First-principles data

Task: estimate the PBE result for a two-dimensional (2D) nanosheet of TaSnS₄ (strained +2.4% along both in-plane axes).
Answer: density of states within about 0.2 eV of the Fermi level 0.406 states/eV per atom and mean in-plane stress, positive in tension 1.616 N/m

Task: estimate the PET-OMat-S+D3(BJ) (machine-learned potential) result for Zn₄TeSe₃ (P4̄3m).
Answer: bulk modulus 58 GPa

Task: estimate the PBE+rVV10L result for Ba₂GaTaO₆ (P4/mmm) ((100) plane strained biaxially by +2.4%, remaining dimensions unchanged).
Answer: energy relative to the unstrained cell 14.34 meV/atom and mean in-plane stress, positive in tension 7.017 GPa

Q: What does PET-OMat-S (machine-learned potential) give for FePtNi6 (Pmm2) (+1% biaxial strain in the (001) plane)?
A: The volume is 11.7 Å³ per atom.